First-principles data

At the PBEsol with the coupling to phonons level, the aluminum titanium molybdenum nitride AlTiMo3N6 (space group P6_322) shows a Sommerfeld coefficient of 19.99 mJ/(mol K²).
According to PBEsol with the coupling to phonons, TiCd2 intermetallic (space group P6/mmm) has a Sommerfeld coefficient of 11.82 mJ/(mol K²).